Relaxed structures from a DFT study of N on O's site near the interface of monoclinic HfO2(001) on amorphous SiO2

They can include metastable forms and reference structures, such as a clean host or a free molecule. Learned potentials proposed many of the starting structures, and made any amorphous part.

A periodic cell (Hf50NO177Si39, net moment 1 μB), relaxed in HSE06:
267
Lattice="11.4649 0 0 0.1224 11.5557 0 0 0 26.6217" pbc="T T T"
O 10.502 1.806 0.09
O 0.545 4.064 0.054
O 2.874 8.647 0.088
O 7.938 8.822 0.102
O 3.433 11.338 0.084
O 1.179 6.737 0.214
O 6.182 4.171 0.314
N 2.794 2.303 0.52
O 9.655 5.295 0.52
O 0.587 9.31 0.517
O 7.465 0.225 0.633
O 5.45 7.034 0.748
Hf 5.692 11.413 0.675
Hf 3.546 6.787 0.949
Hf 9.995 9.018 0.971
Hf 0.742 2.244 1.24
Hf 7.778 4.491 1.261
Hf 9.124 0.784 1.409
Hf 4.749 3.203 1.383
Hf 0.131 5.594 1.593
Hf 2.401 10.103 1.554
Hf 6.818 7.996 1.677
O 1.192 0.328 1.774
O 8.319 2.679 1.812
O 3.637 4.915 1.773
O 5.852 9.734 1.892
O 10.63 7.357 2.007
O 5.478 1.455 2.361
O 10.133 10.692 2.396
O 7.75 6.18 2.462
O 0.893 3.784 2.557
O 3.281 8.363 2.567
O 8.617 8.675 2.719
O 10.805 1.743 2.758
O 6.333 4.028 2.838
O 1.679 6.272 2.824
O 3.855 10.971 2.776
O 3.566 2.864 3.239
O 10.317 5.121 3.229
O 8.147 0.558 3.287
O 1.25 9.745 3.271
O 5.883 7.582 3.49
Hf 0.216 0.005 3.66
Hf 7.151 2.292 3.693
Hf 2.63 4.62 3.696
Hf 9.492 6.976 3.711
Hf 4.837 9.354 3.743
Hf 3.974 1.059 4.03
Hf 1.771 7.935 4.133
Hf 8.666 10.303 4.101
Hf 10.858 3.361 4.169
Hf 6.319 5.695 4.179
O 1.939 0.798 4.409
O 8.857 3.042 4.516
O 4.325 5.393 4.488
O 6.656 10.03 4.462
O 11.228 7.564 4.566
O 5.865 1.32 5.036
O 10.546 10.561 5.047
O 1.311 3.644 5.108
O 8.218 5.937 5.12
O 3.645 8.256 5.159
O 11.159 1.473 5.344
O 4.38 10.726 5.346
O 6.607 3.783 5.394
O 2.071 6.083 5.416
O 8.957 8.389 5.373
O 3.6 2.046 5.905
O 1.365 8.977 5.918
O 8.283 11.303 5.926
O 10.5 4.391 5.961
O 5.96 6.599 6.053
Hf 1.599 1.743 6.287
Hf 10.857 8.623 6.343
Hf 6.284 10.965 6.295
Hf 8.482 4.06 6.351
Hf 3.932 6.362 6.378
Hf 9.906 0.423 6.714
Hf 5.32 2.756 6.72
Hf 3.11 9.659 6.744
Hf 0.779 5.07 6.791
Hf 7.703 7.353 6.794
O 2.139 11.448 7.041
O 8.973 2.24 7.136
O 4.368 4.537 7.145
O 6.719 9.128 7.105
O 11.319 6.86 7.238
O 10.88 10.281 7.644
O 6.21 1.053 7.659
O 1.653 3.357 7.716
O 8.573 5.659 7.772
O 4.003 7.962 7.767
O 4.788 10.522 7.93
O 0.107 1.291 7.951
O 7.025 3.627 7.997
O 2.452 5.918 8.041
O 9.358 8.194 8.034
O 8.829 0.084 8.519
O 4.283 2.434 8.54
O 2.011 9.303 8.506
O 11.159 4.71 8.619
O 6.669 7.038 8.681
Hf 7.913 1.873 8.904
Hf 5.67 8.809 8.94
Hf 1.091 11.115 8.874
Hf 3.326 4.209 8.975
Hf 10.235 6.513 9.069
Hf 4.705 0.599 9.286
Hf 0.162 2.895 9.375
Hf 7.102 5.208 9.438
Hf 9.38 9.834 9.359
Hf 2.493 7.557 9.454
O 2.709 0.26 9.665
O 7.394 9.538 9.73
O 9.64 2.439 9.87
O 5.098 4.895 9.864
O 0.531 7.103 9.924
O 11.258 10.136 10.201
O 6.589 0.845 10.255
O 2.023 3.182 10.307
O 8.965 5.378 10.397
O 4.428 7.739 10.39
O 0.469 0.993 10.549
O 7.34 3.292 10.533
O 5.141 10.23 10.513
O 2.836 5.603 10.637
O 9.697 7.913 10.731
O 4.32 1.622 11.067
O 2.113 8.833 11.107
O 8.972 10.951 11.138
O 11.255 3.87 11.254
Hf 2.323 1.211 11.526
O 6.717 6.12 11.518
Hf 9.219 3.625 11.586
Hf 4.712 5.924 11.627
Hf 7.065 10.457 11.604
Hf 0.118 8.247 11.711
Hf 6.131 2.2 11.795
Hf 10.759 11.532 11.832
Hf 3.855 9.466 11.898
Hf 1.556 4.592 12.031
O 3.022 11.139 12.342
Hf 8.413 7.03 12.388
O 7.526 8.758 12.377
O 5.011 3.858 12.491
O 1.465 6.87 12.574
O 11.019 9.835 12.707
O 9.637 1.648 12.796
O 2.544 2.891 12.847
O 7.205 0.671 12.878
O 7.616 3.07 13.041
O 4.007 7.706 12.997
O 9.35 4.942 13.085
O 5.456 10.508 13.086
O 0.691 0.649 13.154
O 10.486 7.067 13.177
O 3.288 5.388 13.272
Si 3.998 3.109 13.543
O 4.782 1.602 13.598
Si 8.249 1.703 13.644
Si 2.718 6.88 13.589
O 0.473 4.776 13.651
Si 10.587 5.577 13.935
Si 5.033 0.055 14.233
O 1.603 9.818 14.269
O 8.074 6.923 14.366
Si 0.823 11.276 14.466
O 3.896 3.515 15.057
O 2.307 7.403 15.065
O 10.783 11.009 15.059
O 3.92 11.061 15.074
O 8.198 1.679 15.266
O 6.136 0.252 15.383
O 10.408 5.367 15.534
Si 1.618 8.796 15.537
O 8.969 9.093 15.568
O 1.506 0.399 15.719
Si 8.23 7.648 15.778
O 11.539 8.641 15.963
Si 10.355 9.763 16.014
Si 6.891 1.386 16.231
Si 2.897 11.124 16.302
O 6.001 2.739 16.436
O 6.775 7.843 16.428
Si 4.608 3.582 16.491
O 2.461 9.595 16.678
O 4.777 5.156 16.782
O 9.031 6.869 16.983
Si 10.258 5.828 17.072
O 3.535 2.966 17.515
O 10.238 10.316 17.509
O 3.406 0.322 17.569
O 0.154 6.546 17.566
O 7.209 0.776 17.692
O 4.576 7.708 17.655
Si 6.085 8.313 17.79
Si 4.201 6.15 17.928
O 6.328 9.898 17.868
O 2.622 5.994 18.118
O 10.025 4.659 18.213
Si 3.078 1.692 18.375
O 1.505 1.714 18.703
Si 7.038 11.082 18.71
Si 1.202 6.358 18.77
Si 10.068 10.585 19.075
O 6.644 7.701 19.197
O 4.968 5.667 19.262
O 10.748 0.373 19.446
O 8.472 10.694 19.372
O 1.325 7.708 19.627
O 3.98 1.727 19.696
Si 10.716 4.37 19.683
O 0.66 5.169 19.718
Si 0.391 1.464 19.854
O 10.75 9.384 19.926
O 5.953 11.385 19.862
O 11.023 2.827 20.003
Si 6.135 6.435 20.061
O 7.377 5.455 20.315
Si 0.729 8.91 20.496
O 1.823 10.115 20.451
Si 4.825 0.78 20.683
O 9.794 4.865 20.917
O 1.191 0.99 21.201
O 5.842 1.704 21.515
Si 8.327 5.012 21.542
O 5.46 6.816 21.494
O 3.808 11.534 21.546
Si 2.205 11.226 21.58
O 5.23 4.185 21.974
O 0.555 8.47 22.049
O 7.755 3.589 22.129
Si 6.257 2.995 22.364
Si 5.038 5.682 22.569
O 8.294 6.187 22.68
O 1.727 10.594 23.015
O 3.55 5.79 23.122
Si 0.749 9.328 23.404
O 6.076 2.483 23.896
O 6.012 5.805 23.853
O 10.778 9.819 23.933
Si 7.397 6.592 23.984
O 10.08 0.697 24.319
O 7.096 8.148 24.255
O 11.206 2.977 24.42
O 1.722 4.618 24.365
O 8.271 10.38 24.483
O 3.577 1.391 24.552
Si 3.225 5.136 24.575
O 1.328 8.408 24.599
O 10.74 5.5 24.763
Si 9.793 10.752 24.787
Si 4.837 2.401 24.906
O 4.141 3.85 24.971
Si 0.335 4.335 25.065
Si 11.075 1.586 25.18
O 8.169 6.02 25.291
Si 7.265 9.394 25.293
O 1.114 1.01 25.552
O 3.438 6.188 25.72
O 5.942 10.188 25.719
Si 9.702 6.21 25.771
Si 2.731 1.058 25.896
O 10.153 7.716 26.008
Si 1.375 8.218 26.196
O 5.285 1.811 26.359
O 9.969 10.746 26.402

A periodic cell (Hf50NO177Si39, charge -1), relaxed in HSE06:
267
Lattice="11.4649 0 0 0.1224 11.5557 0 0 0 26.6217" pbc="T T T"
O 10.553 1.792 0.096
O 0.484 4.101 0.061
O 2.884 8.623 0.069
O 7.95 8.833 0.089
O 3.476 11.287 0.087
O 1.189 6.72 0.208
O 6.077 4.155 0.335
N 2.809 2.336 0.514
O 9.608 5.301 0.536
O 0.596 9.291 0.508
O 7.501 0.227 0.635
Hf 5.717 11.432 0.641
O 5.48 7.04 0.723
Hf 3.575 6.782 0.925
Hf 10.002 9.02 0.958
Hf 0.879 2.261 1.202
Hf 7.688 4.491 1.248
Hf 9.163 0.818 1.403
Hf 4.587 3.145 1.352
Hf 2.414 10.111 1.527
Hf 0.114 5.583 1.585
Hf 6.822 8.018 1.671
O 1.17 0.287 1.773
O 8.298 2.69 1.793
O 3.619 4.95 1.815
O 5.84 9.75 1.881
O 10.62 7.359 2
O 5.453 1.453 2.359
O 10.129 10.695 2.388
O 7.743 6.201 2.455
O 0.911 3.793 2.557
O 3.286 8.354 2.557
O 8.615 8.688 2.713
O 10.819 1.746 2.763
O 1.635 6.284 2.845
O 3.827 10.961 2.81
O 6.363 4.059 2.866
O 10.318 5.122 3.238
O 8.156 0.575 3.286
O 3.563 2.884 3.278
O 1.248 9.735 3.268
O 5.878 7.592 3.48
Hf 0.22 0.006 3.631
Hf 7.139 2.303 3.668
Hf 2.619 4.646 3.699
Hf 9.485 6.974 3.694
Hf 4.827 9.358 3.733
Hf 3.97 1.061 4.02
Hf 10.857 3.348 4.142
Hf 1.762 7.945 4.114
Hf 8.665 10.319 4.081
Hf 6.318 5.705 4.168
O 1.933 0.81 4.409
O 8.851 3.044 4.511
O 4.324 5.41 4.5
O 6.652 10.04 4.454
O 11.216 7.573 4.564
O 5.862 1.323 5.034
O 10.539 10.559 5.042
O 1.3 3.642 5.113
O 8.213 5.939 5.119
O 3.636 8.259 5.157
O 11.152 1.474 5.35
O 6.599 3.786 5.405
O 2.064 6.08 5.424
O 8.945 8.39 5.371
O 4.378 10.725 5.354
O 3.597 2.039 5.917
O 1.359 8.977 5.922
O 8.279 11.307 5.923
O 10.495 4.387 5.961
O 5.957 6.612 6.059
Hf 1.593 1.747 6.274
Hf 8.481 4.06 6.333
Hf 10.849 8.629 6.326
Hf 6.283 10.971 6.281
Hf 3.931 6.366 6.369
Hf 9.904 0.425 6.697
Hf 5.316 2.757 6.709
Hf 3.104 9.661 6.733
Hf 0.768 5.067 6.776
Hf 7.701 7.356 6.782
O 2.13 11.448 7.04
O 8.968 2.24 7.136
O 4.363 4.539 7.147
O 6.718 9.134 7.107
O 11.308 6.86 7.233
O 10.875 10.287 7.642
O 6.208 1.058 7.659
O 1.65 3.363 7.719
O 8.569 5.664 7.771
O 3.999 7.97 7.768
O 4.785 10.527 7.932
O 0.103 1.296 7.954
O 7.024 3.631 7.999
O 2.448 5.925 8.043
O 9.354 8.2 8.035
O 8.824 0.086 8.517
O 4.283 2.439 8.546
O 2.007 9.306 8.507
O 11.152 4.711 8.621
O 6.665 7.041 8.685
Hf 7.91 1.876 8.892
Hf 5.668 8.813 8.929
Hf 1.086 11.117 8.863
Hf 3.32 4.212 8.964
Hf 10.231 6.516 9.055
Hf 4.704 0.602 9.275
Hf 9.377 9.84 9.345
Hf 0.159 2.897 9.366
Hf 7.1 5.21 9.423
Hf 2.489 7.559 9.441
O 2.707 0.26 9.664
O 7.393 9.538 9.731
O 9.637 2.44 9.871
O 5.095 4.9 9.861
O 0.526 7.11 9.918
O 11.252 10.134 10.198
O 6.586 0.843 10.252
O 2.018 3.18 10.308
O 8.957 5.382 10.399
O 4.421 7.739 10.39
O 0.465 0.993 10.546
O 7.335 3.294 10.53
O 5.139 10.229 10.51
O 2.83 5.6 10.633
O 9.693 7.91 10.735
O 4.318 1.62 11.069
O 2.107 8.838 11.106
O 8.969 10.953 11.136
O 11.251 3.874 11.252
Hf 2.322 1.209 11.516
O 6.713 6.125 11.523
Hf 9.215 3.629 11.575
Hf 4.71 5.928 11.615
Hf 7.063 10.454 11.596
Hf 0.115 8.25 11.702
Hf 6.13 2.2 11.785
Hf 10.754 11.532 11.822
Hf 3.848 9.466 11.889
Hf 1.555 4.59 12.021
O 3.021 11.142 12.346
Hf 8.414 7.03 12.373
O 7.53 8.759 12.379
O 5.009 3.855 12.486
O 1.461 6.873 12.567
O 11.019 9.838 12.707
O 9.634 1.645 12.796
O 2.539 2.888 12.843
O 7.2 0.671 12.876
O 7.613 3.07 13.037
O 4 7.715 13
O 9.35 4.94 13.082
O 5.456 10.503 13.082
O 0.684 0.649 13.152
O 10.487 7.067 13.177
O 3.288 5.391 13.265
Si 3.995 3.104 13.533
O 4.778 1.598 13.599
Si 8.245 1.703 13.636
O 0.477 4.777 13.649
Si 2.714 6.881 13.58
Si 10.588 5.575 13.928
Si 5.029 0.05 14.225
O 1.597 9.812 14.266
O 8.08 6.921 14.362
Si 0.815 11.269 14.457
O 3.89 3.513 15.047
O 2.299 7.397 15.061
O 10.778 11.007 15.06
O 3.919 11.053 15.068
O 8.192 1.679 15.261
O 6.13 0.245 15.38
O 10.406 5.359 15.529
Si 1.612 8.789 15.532
O 8.964 9.094 15.575
O 1.501 0.392 15.711
Si 8.233 7.641 15.772
O 11.535 8.638 15.963
Si 10.353 9.762 16.015
Si 6.885 1.381 16.224
Si 2.892 11.118 16.292
O 5.992 2.732 16.433
O 6.776 7.83 16.423
Si 4.6 3.576 16.48
O 2.457 9.588 16.672
O 4.773 5.151 16.77
O 9.037 6.867 16.979
Si 10.261 5.822 17.065
O 3.521 2.962 17.501
O 10.241 10.317 17.51
O 3.399 0.317 17.558
O 0.162 6.536 17.554
O 4.577 7.703 17.648
O 7.209 0.771 17.684
Si 6.088 8.306 17.784
Si 4.206 6.143 17.921
O 6.334 9.891 17.857
O 2.628 5.987 18.118
O 10.029 4.657 18.211
Si 3.069 1.686 18.363
O 1.497 1.707 18.693
Si 7.037 11.077 18.702
Si 1.206 6.358 18.763
Si 10.068 10.584 19.077
O 4.983 5.655 19.245
O 6.646 7.696 19.19
O 10.739 0.377 19.449
O 8.47 10.691 19.368
O 1.327 7.717 19.604
O 3.974 1.724 19.679
Si 10.719 4.372 19.684
O 0.661 5.175 19.716
O 5.945 11.379 19.847
Si 0.391 1.462 19.855
O 10.754 9.386 19.927
O 11.029 2.83 20.001
Si 6.138 6.429 20.056
O 7.385 5.457 20.309
O 1.827 10.119 20.438
Si 0.738 8.911 20.49
Si 4.825 0.785 20.669
O 9.796 4.868 20.915
O 1.196 0.987 21.196
O 5.851 1.722 21.469
Si 8.328 5.012 21.544
O 5.451 6.817 21.476
O 3.813 11.537 21.534
Si 2.211 11.222 21.579
O 5.242 4.195 21.968
O 0.576 8.455 22.036
O 7.76 3.586 22.12
Si 6.259 2.993 22.358
Si 5.027 5.689 22.564
O 8.292 6.187 22.677
O 1.737 10.576 23.002
O 3.534 5.811 23.096
Si 0.76 9.31 23.4
O 6.001 5.837 23.84
O 6.086 2.437 23.867
O 10.784 9.798 23.906
Si 7.394 6.604 23.981
O 7.123 8.166 24.232
O 10.142 0.685 24.312
O 11.27 2.946 24.425
O 1.692 4.674 24.365
Si 3.218 5.12 24.544
O 8.299 10.393 24.465
O 3.583 1.346 24.573
O 1.332 8.386 24.59
O 4.158 3.833 24.811
O 10.681 5.461 24.752
Si 9.824 10.751 24.774
Si 4.828 2.373 24.874
Si 0.319 4.335 25.072
Si 11.14 1.558 25.2
O 8.138 6.021 25.293
Si 7.292 9.409 25.277
O 1.156 0.96 25.587
O 3.476 6.135 25.716
O 5.969 10.2 25.691
Si 9.676 6.192 25.782
Si 2.781 1.086 25.983
O 10.149 7.696 26.002
Si 1.382 8.197 26.193
O 5.307 1.796 26.325
O 9.997 10.732 26.385

A periodic cell (Hf50NO177Si39, charge +3), relaxed in HSE06:
267
Lattice="11.4649 0 0 0.1224 11.5557 0 0 0 26.6217" pbc="T T T"
O 10.471 1.804 0.048
O 0.515 4.051 0.015
O 2.924 8.603 0.061
O 7.961 8.808 0.138
O 1.255 6.696 0.236
O 3.623 11.274 0.202
O 7.415 0.361 0.519
O 0.606 9.252 0.496
O 9.609 5.185 0.581
Hf 5.74 11.207 0.641
N 2.861 2.329 0.657
O 5.575 6.77 0.759
Hf 3.612 6.752 0.878
Hf 10.016 8.972 0.963
Hf 7.637 4.474 1.065
Hf 0.837 2.2 1.154
Hf 9.123 0.771 1.341
Hf 4.439 3.178 1.627
Hf 0.141 5.538 1.584
Hf 2.411 10.062 1.553
O 8.267 2.753 1.696
Hf 6.864 7.898 1.674
O 1.177 0.245 1.76
O 3.555 4.979 1.89
O 5.849 9.63 1.871
O 10.628 7.308 1.996
O 5.388 1.427 2.315
O 7.774 6.072 2.392
O 10.088 10.667 2.385
O 0.923 3.729 2.541
O 3.282 8.287 2.56
O 10.79 1.709 2.696
O 6.262 4.051 2.658
O 8.611 8.616 2.719
O 1.559 6.253 2.921
O 3.837 10.875 2.852
O 8.093 0.552 3.208
O 10.364 5.094 3.26
O 1.244 9.705 3.281
O 3.566 2.887 3.439
O 5.914 7.532 3.475
Hf 7.103 2.281 3.591
Hf 0.316 11.532 3.617
Hf 9.506 6.921 3.697
Hf 2.534 4.662 3.793
Hf 4.822 9.278 3.759
Hf 3.948 0.97 4.066
Hf 10.835 3.3 4.115
Hf 6.297 5.644 4.141
Hf 1.741 7.919 4.146
Hf 8.648 10.284 4.067
O 1.914 0.77 4.41
O 8.814 3.017 4.444
O 6.634 10.013 4.436
O 4.301 5.404 4.491
O 11.204 7.564 4.582
O 5.855 1.294 4.999
O 10.529 10.519 5.037
O 1.265 3.596 5.135
O 8.191 5.902 5.081
O 3.631 8.222 5.178
O 11.128 1.434 5.314
O 6.557 3.752 5.298
O 8.924 8.363 5.366
O 4.364 10.676 5.382
O 2.048 6.034 5.457
O 8.269 11.281 5.891
O 3.586 1.918 5.987
O 10.464 4.338 5.955
O 5.954 6.555 6.045
O 1.363 8.896 6.009
Hf 1.568 1.695 6.284
Hf 8.454 4.038 6.284
Hf 10.822 8.607 6.341
Hf 6.28 10.943 6.279
Hf 3.938 6.335 6.368
Hf 9.886 0.407 6.683
Hf 5.31 2.721 6.683
Hf 0.722 5.02 6.79
Hf 7.685 7.336 6.761
Hf 3.106 9.625 6.781
O 2.066 11.366 7.04
O 8.942 2.222 7.097
O 4.319 4.486 7.116
O 6.68 9.102 7.094
O 11.287 6.822 7.241
O 6.198 1.029 7.642
O 1.641 3.326 7.728
O 8.546 5.644 7.737
O 10.87 10.268 7.666
O 3.984 7.919 7.792
O 0.081 1.28 7.939
O 6.995 3.622 7.94
O 9.342 8.19 8.019
O 4.77 10.501 7.953
O 2.431 5.892 8.061
O 8.814 0.09 8.493
O 4.347 2.446 8.578
O 11.161 4.695 8.654
O 6.653 7.037 8.693
O 2.084 9.298 8.725
Hf 7.897 1.876 8.867
Hf 3.314 4.15 8.945
Hf 5.665 8.801 8.937
Hf 1.071 11.098 8.88
Hf 10.21 6.501 9.048
Hf 4.699 0.586 9.275
Hf 9.367 9.848 9.319
Hf 0.141 2.853 9.366
Hf 7.089 5.189 9.384
Hf 2.46 7.431 9.422
O 2.686 0.356 9.582
O 7.389 9.591 9.686
O 5.05 4.932 9.848
O 9.616 2.441 9.865
O 0.474 7.157 9.965
O 11.261 10.076 10.249
O 6.587 0.865 10.254
O 2.039 3.097 10.306
O 8.947 5.353 10.339
O 0.449 0.959 10.536
O 7.302 3.31 10.501
O 4.347 7.769 10.452
O 5.175 10.236 10.521
O 2.749 5.569 10.658
O 9.559 7.946 10.715
O 4.319 1.531 11.129
O 8.988 10.989 11.103
O 11.271 3.76 11.306
Hf 2.321 1.146 11.507
O 6.686 6.1 11.536
O 2.078 8.457 11.547
Hf 9.203 3.663 11.565
Hf 4.703 5.904 11.621
Hf 7.096 10.54 11.555
Hf 11.306 8.386 11.694
Hf 6.123 2.231 11.788
Hf 10.61 0.072 11.874
Hf 1.604 4.436 11.982
Hf 4.079 9.457 12.007
O 2.86 10.897 12.063
O 7.365 8.792 12.336
Hf 8.281 7.083 12.439
O 4.939 3.866 12.499
O 1.642 7.484 12.517
O 9.637 1.691 12.828
O 10.904 9.935 12.77
O 7.208 0.725 12.876
O 2.543 2.829 12.9
O 7.623 3.124 13.011
O 9.41 5.021 13.024
O 4.174 7.701 13.117
O 5.439 10.586 13.104
O 0.749 0.672 13.155
O 3.167 5.485 13.204
O 10.387 7.24 13.183
O 0.593 5.289 13.418
Si 3.999 3.078 13.603
O 4.809 1.621 13.657
Si 8.241 1.765 13.665
Si 2.835 6.982 13.68
Si 10.591 5.738 13.88
Si 5.083 0.097 14.318
O 1.611 9.896 14.309
O 7.992 6.962 14.386
Si 0.857 11.357 14.523
O 3.89 3.607 15.074
O 2.305 7.471 15.101
O 3.937 11.109 15.096
O 10.821 11.1 15.112
O 8.201 1.754 15.277
O 6.204 0.266 15.432
O 10.5 5.394 15.45
O 9.026 9.114 15.466
Si 1.628 8.886 15.589
O 1.563 0.497 15.745
Si 8.254 7.71 15.791
O 0.093 8.713 16.002
Si 10.358 9.821 16.02
Si 6.917 1.448 16.28
O 6.002 2.788 16.399
Si 2.937 11.21 16.362
Si 4.629 3.657 16.518
O 6.857 8.004 16.504
O 2.486 9.679 16.716
O 4.828 5.229 16.796
O 9.098 6.876 16.911
Si 10.328 5.836 17.017
O 0.232 6.541 17.494
O 10.132 10.319 17.511
O 3.482 0.407 17.604
O 3.593 3.034 17.568
O 7.221 0.878 17.748
O 4.636 7.791 17.667
Si 6.121 8.44 17.859
Si 4.27 6.233 17.954
O 6.294 10.033 17.972
O 10.08 4.668 18.148
O 2.693 6.069 18.121
Si 3.152 1.763 18.453
Si 1.245 6.373 18.741
O 1.579 1.756 18.756
Si 7.053 11.2 18.802
Si 10.065 10.62 19.085
O 5.044 5.763 19.287
O 6.685 7.824 19.256
O 10.812 0.382 19.375
O 8.488 10.79 19.434
Si 10.766 4.376 19.631
O 0.723 5.148 19.648
O 1.287 7.714 19.614
O 4.045 1.811 19.784
Si 0.418 1.478 19.856
O 10.732 9.407 19.925
O 5.914 0.001 19.997
O 11.03 2.833 19.976
Si 6.202 6.536 20.098
O 7.461 5.581 20.33
Si 0.702 8.91 20.495
O 1.809 10.103 20.46
Si 4.82 0.846 20.822
O 9.864 4.916 20.864
O 1.164 0.978 21.225
Si 8.396 4.979 21.492
O 5.532 6.884 21.546
Si 2.178 11.211 21.593
O 3.776 11.539 21.574
O 5.705 1.697 21.876
O 7.836 3.496 21.904
O 5.352 4.249 21.978
O 0.511 8.455 22.047
Si 6.359 3.056 22.412
Si 5.058 5.726 22.562
O 8.319 5.98 22.798
O 1.715 10.553 23.021
O 3.543 5.817 23.059
Si 0.75 9.288 23.406
O 5.944 5.818 23.928
O 6.493 2.892 24.048
Si 7.403 6.449 24.047
O 10.809 9.796 24.009
O 10.002 0.689 24.284
O 11.186 2.99 24.336
O 1.661 4.694 24.308
O 7.258 8.022 24.291
Si 3.199 5.086 24.465
O 8.275 10.333 24.485
O 1.335 8.334 24.587
O 4.064 3.705 24.657
O 10.65 5.452 24.778
Si 9.787 10.736 24.789
O 2.205 1.176 24.869
Si 0.308 4.334 25.03
Si 10.958 1.638 25.115
Si 5.394 2.996 25.2
Si 7.327 9.297 25.28
O 8.061 5.828 25.439
O 1.002 1.058 25.655
O 4.867 1.479 25.687
O 3.526 5.991 25.722
O 5.958 10.011 25.701
Si 9.64 6.105 25.835
O 10.075 7.614 26.048
Si 3.29 1.187 26.149
Si 1.414 8.169 26.18
O 9.942 10.745 26.419
O 5.955 3.653 26.613
